First-principles data

formula	space group	case	method	result
Co7 Pd6 Pt1	P4/mmm	at 8 GPa	WC	net magnetic moment 1.1 μB per atom
Ga2O3	R-3	+2.4% uniaxial strain along [0001], other dimensions held	PBEsol	energy relative to the unstrained cell 4.448 meV/atom; uniaxial stress, positive in tension 5.793 GPa